Within HSE06 on r2SCAN geometries, an In atom (neighbours O at 2.11, 2.11, 2.13, 2.21, 2.24 and 2.39 Å; nearest metal Ga at 2.87 Å; 4.83 Å from the defect) at an O vacancy (charge +1; the missing O was bonded to 2 In and 2 Ga; nearest metals In at 2.0 Å, In at 2.4 Å, Ga at 2.4 Å, Ga at 2.7 Å and Zn at 3.1 Å) in amorphous In-Ga-Zn oxide (In:Ga:Zn = 2:3:1) (remark: a learned potential made the glass; it may ionize in a larger cell; this form is never the stable one in HSE06) is found to have a net s spin on the atom (in its PAW sphere) of 0.003 electrons, a net p spin on the atom (in its PAW sphere) of 0.001 electrons and a net d spin on the atom (in its PAW sphere) of 0.000 electrons. a lone CO₂ molecule on a substrate-free, pristine SiO₂ sheet with the hexagonal bilayer structure (activated complex for permeation) was studied in r2SCAN+rVV10, where its widening of the opening (mean in-plane move of the nearest atoms away from the guest) equals 0.03 Å, its largest displacement of an atom of the sheet equals 0.08 Å, its deformation energy of the sheet equals 0.09 eV and its net spin moment equals 0.00 μB. Within PBEsol on HSE06 geometries, As incorporated on the Si sublattice in β-Si₃N₄ in P6₃/m (charge 0, spin 1/2, about Cs symmetry, nucleus: As with 4 N at 1.84 to 1.93 Å, part of the defect and with the most spin) (remark: this charge is never the stable one) is found to have a quadrupole coupling eQVzz/h of ⁷⁵As of -34.6 MHz and a net spin on the atom (in its Voronoi cell) of 0.285 electrons. Within DFT (LDA), (Li, Ti)-codoped w-GaN with Li on 2.08% and Ti on 4.17% of cation sites (no applied stress, one SQS realization with cell contents Ga₄₅Ti₂LiN₄₈) (remark: the same calculation in r2SCAN+rVV10 missed its lab check) is found to have an optical permittivity perpendicular to c of 5.84 and an optical permittivity along c of 6.05. Within DFT-r2SCAN, Al on C's site at the coherent twin boundary on (111) in SiC in F-43m (a rotation twin, charge -1) is found to have a Bader charge of Al (on the site nearest the fault plane) of 2.04 e, a distance from Al to its nearest atom (on the site nearest the fault plane) of 2.178 Å, a Bader charge of Al (far from the fault) of 2.06 e and a distance from Al to its nearest atom (far from the fault) of 2.18 Å. a pair of neutral Ni and Xe atoms in vacuum (putative electronic ground state) was studied in scalar-relativistic r2SCAN, where its highest occupied orbital energy (0.3 Å apart) equals -3.38 eV, its highest occupied orbital energy (0.35 Å apart) equals -4.58 eV, its highest occupied orbital energy (0.4 Å apart) equals -5.56 eV, its highest occupied orbital energy (0.45 Å apart) equals -2.23 eV, its highest occupied orbital energy (0.5 Å apart) equals -3.15 eV and its highest occupied orbital energy (0.6 Å apart) equals -2.02 eV. Within r2SCAN+rVV10, F-adsorbed InP(110) (θ = 20.4 F/nm², initially adsorbate-free surface) (periodic surface cell, 1.47 nm² in area) (remark: a rebuilt layer, which a real surface needn't reach; from a provisional projection) is found to have a mean ICOHP of the intact back bonds to P before the modification (surface In bonded to 2 F of the added atoms) of -4.58 eV and a mean ICOHP of the intact back bonds to P after the modification (surface In bonded to 2 F of the added atoms) of -4.47 eV. Within r2SCAN ΔSCF on r2SCAN+rVV10 geometries, a C atom (bonded to H and 2 N) of intact adsorbed imidazole on pristine Cu(111) (1.14 nm⁻² coverage) (remark: not checked against measurements) is found to have a core-level C 1s binding-energy shift (relative to C bonded to H and 2 N in gaseous imidazole, after adding the adsorbate-free surface's work function) of -0.59 eV, an initial-state part of the C 1s shift (relative to C bonded to H and 2 N in gaseous imidazole, after adding the adsorbate-free surface's work function) of 2.18 eV and a final-state (screening) part of the C 1s shift (relative to C bonded to H and 2 N in gaseous imidazole, after adding the adsorbate-free surface's work function) of -2.77 eV. gaseous Co(EtCp)2 (name: bis(ethylcyclopentadienyl)cobalt) was studied in ωB97M-V//ωB97X-D3(BJ), where its Co 3d share of the orbital emptied by vertical ionization equals 54 %, its C 2p share of the orbital emptied by vertical ionization equals 45 % and its root-mean-square radius of the orbital emptied by vertical ionization equals 1.7 Å. Within CCSD(T)//ωB97X-D3(BJ), gaseous HfCl(OH) (name: chloro(hydroxo)hafnium) (remark: not checked against measurements; the spin-orbit correction may lower a closed shell slightly too much) is found to have a vertical ionization energy of 7.69 eV, an adiabatic ionization energy of 7.23 eV, a vertical electron affinity of 0.58 eV and an adiabatic electron affinity of 0.72 eV. Within rev-vdW-DF2, an ordered monolayer of the phosphonic acid C12H27O3P (R-PO(OH)2 → RPO3H* + ½ H2, R = dodecyl) on unmodified TiN (100) surface (3.2 × 10¹⁴ molecules/cm², 2 per cell) is found to have a number of gauche bonds in the tails of 0 per cell, a mean number of bonds to the surface of 2 per molecule and a mean bond length from the molecule's O to the surface's Ti of 2.09 Å. Within r2SCAN+rVV10, the reaction Sn(CH3)3* + F* + CH4(g) → Sn(CH3)4* + HF(g) at a top Sn atom (originally bonded to 6 F) on SnF₄(001) surface (periodic surface cell, 1.65 nm² in area) (remark: not checked against measurements; a state is an ion pair, not a neutral adsorbed molecule; a state may be metastable) is found to have a reaction energy of the ligand's uptake of 1.41 eV. HF-induced Si–Si bond scission in the silicon model cluster SiH₂(OH)–SiH₂SiH₃ in the aqueous phase (3 extra explicit H2O, [etchant] = 1 M, associative pathway) was studied in ωB97M-V/C-PCM//B3LYP-D4 (remark: this method missed its lab check; the change with temperature is unreliable), where its log10 of the Eyring rate per bond in s⁻¹ (80 °C, 1 mol/L of etchant) equals -1.0. the gas-phase ion-pair formation e⁻ + SiH2(NHtBu) → SiH(NHtBu)⁺ + H⁻ + e⁻ was studied in r2SCAN-D4//ωB97X-D3(BJ) (remark: not checked against measurements), where its thermochemical threshold energy at 0 K equals 9.33 eV. A Zn atom (bonded to 4 O; 3.80 Å from the defect) at an O vacancy holding one H (charge +1; as H on metal; the missing O was bonded to 4 In; nearest metals In at 2.1 Å, In at 2.2 Å, In at 2.8 Å, Zn at 3.2 Å and In at 3.2 Å) in amorphous oxide of In and Zn in the atomic ratio 1:1 was studied in DFT-r2SCAN (remark: not checked against measurements; a learned potential made the glass; includes a lasting rearrangement of the glass; without the cell's charged background, about 0.2 eV higher per unit of positive charge; with the core hole its sign may differ), where its initial-state Zn 1s binding-energy shift (relative to its element's mean in the defect-free film) equals 0.01 eV and its initial-state Zn 1s binding-energy shift (relative to the same atom without the defect) equals -0.33 eV. adsorbed CH₂NC on Si-terminated Mo₅Si₃(110) was studied in optB88-vdW//rev-vdW-DF2 (remark: the same calculation in rev-vdW-DF2 missed its lab check), where its formation energy (against CH4(g), NH3(g) and H2(g)) equals 2.91 eV.